{"formula": "monoclinic Pt2AuCd", "sg": "P2/m, No. 10", "xc": "PBE", "magnetic moment per atom [μ_B/atom]": 0.0}
{"formula": "triclinic SnRu6Mo12Se24", "sg": "P-1, No. 2", "xc": "r2SCAN", "magnetic moment per atom [μ_B/atom]": 0.0}
{"formula": "Pd2InAl", "sg": "P21", "xc": "r2SCAN", "magnetic moment per atom [μ_B/atom]": 0.0}
{"formula": "tetragonal BaMg2Ge2", "sg": "I4/mmm, No. 139", "xc": "r2SCAN", "magnetic moment per atom [μ_B/atom]": 0.0}
{"formula": "orthorhombic HoIrGa", "sg": "Pnma, No. 62", "xc": "r2SCAN", "remark": "4f moments left out", "magnetic moment per atom [μ_B/atom]": 0.0}
{"formula": "monoclinic LaNiAl", "sg": "C2/m, No. 12", "xc": "r2SCAN", "magnetic moment per atom [μ_B/atom]": 0.0}
{"formula": "rock-salt EuS", "sg": "Fm-3m", "experiment": "saturation moment per atom 3.5 μB (fcc)", "xc": "HSE06", "magnetic moment per atom [μ_B/atom]": 3.5}
{"formula": "monoclinic Cd2As3Cl", "sg": "C2/c, No. 15", "xc": "r2SCAN+rVV10", "magnetic moment per atom [μ_B/atom]": 0.0}
{"formula": "cubic Gd4RuP3", "sg": "Pm-3m, No. 221", "xc": "r2SCAN", "remark": "the magnetic order is undecided", "magnetic moment per atom [μ_B/atom]": 3.4}
{"formula": "Ca3Ir", "sg": "Pm-3m", "xc": "PBE", "magnetic moment per atom [μ_B/atom]": 0.0}
{"formula": "RbAcMo2O8", "sg": "C2/m", "xc": "r2SCAN", "magnetic moment per atom [μ_B/atom]": 0.0}
{"formula": "TiGeSe", "sg": "P4/nmm", "xc": "r2SCAN+rVV10", "magnetic moment per atom [μ_B/atom]": 0.0}
{"formula": "orthorhombic BiMg2VO6", "sg": "Cmcm, No. 63", "xc": "r2SCAN", "magnetic moment per atom [μ_B/atom]": 0.0}
{"formula": "BaZnF4", "sg": "I41/a", "xc": "r2SCAN", "magnetic moment per atom [μ_B/atom]": 0.0}
{"formula": "tetragonal RaPd2P2", "sg": "P4/mmm, No. 123", "xc": "r2SCAN", "magnetic moment per atom [μ_B/atom]": 0.0}
{"formula": "alpha-Ta2C", "sg": "P-3m1, No. 164", "xc": "r2SCAN", "magnetic moment per atom [μ_B/atom]": 0.0}
{"formula": "monoclinic Na2Si2O5", "sg": "P21/c, No. 14", "xc": "r2SCAN", "magnetic moment per atom [μ_B/atom]": 0.0}
{"formula": "LaZrTa5W3", "sg": "P4/nmm", "xc": "r2SCAN", "magnetic moment per atom [μ_B/atom]": 0.0}
{"formula": "hexagonal BaSnSi3O9", "sg": "P-6c2, No. 188", "xc": "r2SCAN", "magnetic moment per atom [μ_B/atom]": 0.0}
{"formula": "trigonal KLaBe3O5", "sg": "P3, No. 143", "xc": "r2SCAN+rVV10", "magnetic moment per atom [μ_B/atom]": 0.0}
{"formula": "Gd2CuAuPb2", "sg": "P3m1", "xc": "r2SCAN", "magnetic moment per atom [μ_B/atom]": 0.0}
{"formula": "orthorhombic K3PtAs", "sg": "Cmcm, No. 63", "xc": "r2SCAN+rVV10", "magnetic moment per atom [μ_B/atom]": 0.0}
{"formula": "cubic TlPaO3", "sg": "Pm-3m, No. 221", "xc": "r2SCAN", "magnetic moment per atom [μ_B/atom]": 0.0}
{"formula": "rhombohedral CuI", "sg": "R3m, No. 160", "xc": "r2SCAN", "magnetic moment per atom [μ_B/atom]": 0.0}
{"formula": "hexagonal CsYZr3N5", "sg": "P63mc, No. 186", "xc": "r2SCAN+rVV10", "magnetic moment per atom [μ_B/atom]": 0.0}
{"formula": "K2Pd4In3", "sg": "P-3m1", "xc": "r2SCAN+rVV10", "magnetic moment per atom [μ_B/atom]": 0.0}
{"formula": "rhombohedral Mg2Zr2Nb3B12", "sg": "R-3m, No. 166", "xc": "r2SCAN", "magnetic moment per atom [μ_B/atom]": 0.0}
{"formula": "RbRh2As2", "sg": "I4/mmm", "xc": "r2SCAN+rVV10", "magnetic moment per atom [μ_B/atom]": 0.0}
{"formula": "trigonal CaAlSnH", "sg": "P3m1, No. 156", "xc": "r2SCAN+rVV10", "magnetic moment per atom [μ_B/atom]": 0.0}
{"formula": "hexagonal Sm3Sc3Pd2Au", "sg": "P-62m, No. 189", "xc": "r2SCAN", "remark": "4f moments left out", "magnetic moment per atom [μ_B/atom]": 0.2}
{"formula": "hexagonal TiCoGe", "sg": "P-62m, No. 189", "xc": "r2SCAN", "magnetic moment per atom [μ_B/atom]": 0.0}
{"formula": "orthorhombic HfNF", "sg": "Pmmn, No. 59", "xc": "r2SCAN+D4", "magnetic moment per atom [μ_B/atom]": 0.0}